Crystal, Symmetry, System, Functional, Result, experimental value
monoclinic PdIn2I8, "C2/m, no. 12", -, HSE, theoretical direct gap E_g^dir 2.02 eV, -
triclinic Cs2Zn3N2S, "P-1, no. 2", -, r²SCAN, crystal density 4.31 g/cm^3, -
monoclinic Li2NiCu2Zn, "C2/m, no. 12", -, r²SCAN, bulk modulus 86 GPa, -
rhombohedral Sc2SbAs, "R-3m, no. 166", -, r2SCAN+rVV10, ΔH_f -1.35 eV per atom, -
tetragonal ScReGa, "P4/nmm, no. 129", -, GGA-PBE, ΔH_f -0.27 eV per atom, -
monoclinic CsSb2F7, "C2/c, no. 15", -, HSE, theoretical direct gap E_g^dir 5.70 eV, -
monoclinic Cs2Mn3F12, "Cm, no. 8", -, r2SCAN+U, crystal density 3.38 g/cm^3; energy relative to competing phases 33 meV atom⁻¹, -
LaI2Br, P-1, no spin, r2SCAN+rVV10, crystal density 5.33 g/cm^3; atomisation energy per atom 4.07 eV per atom, -
Li5TiP3, C2/c, -, r2SCANh, ΔH_f -0.90 eV per atom, -
tetragonal MgB2O4 (magnesium metaborate), "I-4, no. 82", -, r²SCAN, shear modulus G 101 GPa; Young modulus 255 GPa, -
monoclinic Na2MnIrO6, "P21/c, no. 14", -, r²SCAN, cell volume per atom 10.2 Å^3/atom, -
monoclinic Rb2CuCl6, "C2/c, no. 15", -, r²SCAN, theoretical direct gap E_g^dir 1.18 eV, -
tetragonal Tm2Ag5In, "I41/amd, no. 141", spin-unpolarized, GGA-PBE, bulk modulus 79 GPa, -
monoclinic La2CoOs3B4, "C2, no. 5", -, r²SCAN, net magnetic moment μ 0.00 Bohr magnetons per atom, -
monoclinic Sr2Ca5N10, "C2/m, no. 12", -, r²SCAN, net magnetic moment μ 0.00 Bohr magnetons per atom, -
IrTe2Cl, Pca21, start: r²SCAN, G₀W₀@r2SCAN, lowest direct r2SCAN+G0W0 bandgap 1.90 eV; direct QP gap minus fundamental QP gap (G_0W_0 from r2SCAN) 0.02 eV, -
tetragonal Rb2LiAgCl6, "I4/mmm, no. 139", -, HSEsol, ΔH_f -1.34 eV per atom, -
cubic Gd4IrAu3, "Im-3m, no. 229", -, r²SCAN, ΔH_f -0.81 eV per atom, -
rhombohedral NaTa2BS2, "R-3m, no. 166", spin-unpolarized, r²SCAN, cell volume per atom 15.9 Å^3/atom, -
monoclinic FeSbTe, "P21/c, no. 14", -, r²SCAN, crystal density 8.24 g/cm^3; energy relative to competing phases 111 meV atom⁻¹; atomisation energy per atom 3.14 eV per atom, "density = 7.97 g/cm³ (arsenopyrite type, 298 K, X-ray density)"
Cs2ZnSiO4, Cm, -, HSE, theoretical electronic band gap 5.74 eV, -
monoclinic Rb3TlF6, "P21/c, no. 14", -, r²SCAN, crystal density 4.62 g/cm^3; energy relative to competing phases 8 meV atom⁻¹; atomisation energy per atom 3.61 eV per atom, -
hexagonal NaCuS, "P63/mmc, no. 194", -, HSEsol, theoretical direct gap E_g^dir 1.51 eV; crystal density 3.77 g/cm^3; energy relative to competing phases -24 meV atom⁻¹, -
hexagonal KPdPtZn3, "P-6m2, no. 187", -, r²SCAN, net magnetic moment μ 0.00 Bohr magnetons per atom, -
Ba2NiTeO6, R-3m, -, r²SCAN, theoretical direct gap E_g^dir 2.34 eV, -
monoclinic CsNaCdO2, "C2/c, no. 15", -, r²SCAN, theoretical direct gap E_g^dir 1.99 eV, -
RbNiFeF7, P4mm, -, r²SCAN, largest site-resolved magnetic moment 3.87 Bohr magnetons; magnetization 0.00 T; energy gain of the FM state over the most stable alternative spin configuration -53 meV per magnetic atom, -
cubic KV2F6, "Fm-3m, no. 225", -, r²SCAN, theoretical electronic band gap 0.00 eV, -
RuPtAl2, Fm-3m, -, r²SCAN, net magnetic moment μ 0.00 Bohr magnetons per atom, -
tetragonal KRuN, "P4/nmm, no. 129", -, r2SCAN+rVV10, ΔH_f 0.15 eV per atom, -
cubic CsBiF6 (cesium hexafluorobismuthate), "Fm-3m, no. 225", -, HSE, theoretical direct gap E_g^dir 5.79 eV, -
orthorhombic AgFeOBr2, "Pca21, no. 29", -, r2SCAN+U+rVV10, crystal density 5.00 g/cm^3; energy relative to competing phases 84 meV atom⁻¹; N(E_F) 0.29 per eV per atom, -